Computed values

[optPBE-vdW] Sc2GeN (P6_3/mmc, no. 194) (remark: doubtful: it includes the strain energy of another functional's geometry): formation energy = -1.4 eV atom⁻¹